Within HSE06 with r2SCAN's spin-orbit shift, a tin monoxide/tungsten ditelluride van der Waals heterostructure is found to have a computed bandgap of WTe2 of 1.14 eV and a computed bandgap of SnO of 3.96 eV.
Within r²SCAN, thallium/amorphous hafnium silicate (remark: a learned potential made the glass; this method failed a lab check: effective work function on HfO₂) is found to have an eWF of 3.85 eV.
P3121 Se(10-10) on R-3m Ba3P2O8(0001) was studied in r2SCAN+rVV10 with HSE06 band edges, where its ΔEv (Se relative to Ba3P2O8) equals 0.851 eV and its ΔEc (Se relative to Ba3P2O8) equals -4.63 eV.
Within r2SCAN+rVV10, Cd2GeSiAs4 in I-4, No. 82 is found to have a cell volume per atom of 24 Å³/atom.
Within r²SCAN, MnNi2 in I41/amd, No. 141 (remark: the magnetic order is undecided) is found to have a largest atom-resolved magnetic moment of 3.56 μB, a saturation magnetic polarisation Js of 1.65 T, a Fermi-level spin polarization magnitude of 35 % and a ferromagnetic stabilization energy relative to the lowest competing magnetic order of 2 meV per magnetic atom.
Within r2SCAN+rVV10 with HSE06 band edges, a P63/mmc molybdenum disulfide (0001)/F-43m gallium arsenide (111)A junction, lattice match 3 is found to have a ΔEv (MoS2 relative to GaAs) of -0.735 eV and a ΔEc (MoS2 relative to GaAs) of -0.595 eV.
Within r2SCAN+rVV10, Pm-3m MgPd(110) on P63/mmc ruthenium(10-10) is found to have a separation work of 3.46 J m-2, a minimum atom–atom distance between film and substrate of 2.61 Å and a Φ(MgPd) − Φ(Ru) of -0.608 eV.
Within TASK, BaCuScS3 in Cmcm, No. 63 is found to have a computed smallest vertical gap minus fundamental gap at the TASK level of 0.15 eV.